[DFT (PBEsol)] TiIn intermetallic (Pm-3m) (remark: doubtful): net spin moment = 0.00 μB per atom
[PET-OMAD-S (machine-learned potential)] Hf3Nb2CN4 (R-3m): volume per atom = 11.2 Å3/atom
[DFT (PBEsol)] In4GaPAs4 (R3m): volume per atom = 26.5 Å3/atom
[DFT (PBEsol)] BiScSeTe2, sheet: EA = 4.73 eV